Compound	Space group	Method	Remark	top zone-centre optical mode [cm-1]
Na2BaPb2Te4	C2/m	PET-OMat-S (machine-learned potential)	without LO-TO splitting	167